{"compound": "In4PAsBiSb", "space_group": "#6", "method": "r²SCAN0", "remark": "doubtful", "calculated band-gap energy [eV]": 0.37}
{"compound": "C4H7BrINTe2", "space_group": "#9", "system": "at a pressure of 3 GPa", "method": "r²SCAN+D4", "average volume per atom [A^3/atom]": 13.7}